r²SCAN gives Sr$_{2}$C$_{3}$ (space group I$\bar{4}$3d, no. 220) a G of 34 GPa and an E of 85 GPa.